First-principles data

Calculations on Mn substituting for Ti at the coincidence interface of C54 TiSi2(001) with Si-terminated 3C-SiC(111) (0.59 nm² per solute atom, 3:7 coincidence of surface unit cells, 10.7° in-plane rotation, strain in SiC of 1.6% and 1%, a-axis shortest and c-axis longest) with DFT (r2SCAN) (remark: not checked against measurements; an idealized interface, with no sites tried inside the SiC) yield a bulk-to-free-surface segregation energy of a substitutional solute, bulk TiSi2 to TiSi2 fracture surface (negative ⇒ segregation favoured) of -0.86 eV.
With DFT (r2SCAN), we obtain for Li on Ga's site next to Mn on Ga's site in wurtzite GaN (P63mc) (charge 0, Cs symmetry, local vibrational mode: the 4th highest of 7, in a phonon gap) (remark: its lab check passed, but had no case like this) a change in harmonic vibrational wavenumber on substituting ⁶Li for ⁷Li in the defect of 8.4 cm-1.
Calculations on NbCl5* → NbCl4* + Cl* on Nb-precovered, Si-terminated NbSi2(10-12) (16.9 Nb/nm²) (surface cell area 1.53 nm²) with harmonic transition-state theory on RPBE//rev-vdW-DF2 (remark: the surface itself rearranges; the layer rearranges into a lower form than its reference; an adsorbed state may be short-lived; it may split as it lands; counts from the reactant's rearranged layer; the top may be too high, as its layer is in a higher form than the reactant's; the layer is metastable; only an estimate, as no saddle converged; may be too fast, as any rise to the separated fragments isn't counted) yield a log10 of the forward rate constant in s⁻¹ at 200 °C of 10.4, a log10 of the forward rate constant in s⁻¹ at 300 °C of 10.8 and a log10 of the forward rate constant in s⁻¹ at 400 °C of 11.0.
Calculations on Hf on Mo's site in a stack of amorphous Al2O3 between Mo(110) electrodes with 6.2 more O per nm² (in the electrode's outer plane at interface 1, at a site bonded to 6 Mo + 3 O, 8.9×10¹³ per cm²) with DFT (PBEsol) (remark: one site in one model) yield a Bader charge on Hf of 1.69 e.